Computed values

## gaseous AlH(vinyl), name: hydrido(vinyl)aluminium
G0W0@ωB97X-D3(BJ)//ωB97X-D3(BJ) results
remark: not checked against measurements
binding energy of occupied level 1, counted from the highest, with levels of like energy grouped: 7.8 eV
binding energy of occupied level 2, counted from the highest, with levels of like energy grouped: 10.5 eV
binding energy of occupied level 3, counted from the highest, with levels of like energy grouped: 10.6 eV
binding energy of occupied level 4, counted from the highest, with levels of like energy grouped: 11.0 eV
binding energy of occupied level 5, counted from the highest, with levels of like energy grouped: 12.7 eV
binding energy of occupied level 6, counted from the highest, with levels of like energy grouped: 13.3 eV

## a single In adatom at an A step (with a square microfacet) of Pt(111)
PBEsol results
dNN(Pt) at the step foot: 2.73 Å
QTAIM charge at the foot of the step: 0.74 e
magnitude of the Hirshfeld-partitioned spin moment at the step foot: 0.00 Bohr magnetons